Simulation summary

rhombohedral PrNiO3; PBEsol+SOC; density of states within about 0.2 eV of the Fermi level 1.822 states/eV per atom; largest spin moment on one atom 1.568 μB; largest orbital moment on one atom, in size 1.238 μB
MnRh2Ga (Fm-3m, #225); DFT-PBEsol; density of states within about 0.2 eV of the Fermi level 0.623 states/eV per atom; mean Fermi velocity 2.195 10⁵ m/s; spin polarisation near the Fermi level 86.83 %; largest spin moment on one atom 3.407 μB
Y2BiO2 (I4/mmm, #139), +4.5% [100] uniaxial strain, lateral dimensions fixed; r2SCAN+SOC; density of states within about 0.2 eV of the Fermi level 0.137 states/eV per atom; uniaxial stress, positive in tension 5.383 GPa
1T-palladium diselenide, at p = 2 GPa; optPBE-vdW; density of states within about 0.2 eV of the Fermi level 0.428 states/eV per atom; mean Fermi velocity 5.475 10⁵ m/s
Rh2Sb (P6_3/mmc, #194); DFT (LDA); density of states within about 0.2 eV of the Fermi level 0.924 states/eV per atom
Pb3Si2C3 (Fmm2, #42); HISS; density of states within about 0.2 eV of the Fermi level 0.406 states/eV per atom
Ni2ZnSb (Fm-3m, #225); DFT-r2SCAN; density of states within about 0.2 eV of the Fermi level 0.341 states/eV per atom; mean Fermi velocity 7.319 10⁵ m/s; Drude plasma energy (mean over directions) 5.964 eV; resistivity times mean free path, ρλ (mean over directions) 10.41 10⁻¹⁶ Ω m²
HfTa2Nb2 (C2/m); optB88-vdW; density of states within about 0.2 eV of the Fermi level 1.456 states/eV per atom